Calculated properties

CsKAgAs (Ama2, orthorhombic) / DFT-r2SCAN / mean distance from K to its 15 nearest neighbours 3.905 Å